Formula, System, Theory, Remark, XPS chemical shift of Ta 4f7/2 from the substrate component [eV]
adsorbate-free cubic-phase TaN(100) with structural distortion, "surface Ta atom (bonded to 5 N and H, and to C of the adsorbate; 0.6 Å below the adsorbate-free surface's top heavy atom) beside intact adsorbed AlMe2(OiPr), adsorption density 0.65 nm⁻²", RPBE ΔSCF on r2SCAN+rVV10 geometries, "its lab check passed, but had no case like this; the thin slab distorts; the surface is metastable, as it has a lower form; the slab is probably too thin, so it may be 0.4 eV off", -0.18